Computed values

Ga4N2PAs (Cm) / r²SCAN / energy of formation: -0.22 eV/atom
La3LuW6O24 (P1) / r²SCAN / energy of formation: -2.86 eV/atom
InTeS (P21/c) / MS-B86bl (remark: doubtful: it includes the strain energy of another functional's geometry) / energy of formation: -0.30 eV/atom
Ta4Pt (I4/m) / HSE (remark: doubtful: it includes the strain energy of another functional's geometry) / energy of formation: -0.35 eV/atom